First-principles data

With PET-OMAD-S (machine-learned potential), we obtain for ZnMg3Te2Se2 [Cmmm, no. 65] a ΔE_mix vs. Cmmm Mg3ZnTe4 and Cmmm Mg3ZnSe4 of 27.55 meV per atom.
Calculations on Zn2Mg6Te7Se [Imm2, no. 44] with optB88-vdW (remark: doubtful: it includes the strain energy of another functional's geometry) yield a ΔE_mix vs. Cmmm Mg3ZnTe4 and Cmmm Mg3ZnSe4 of 1.511 meV per atom.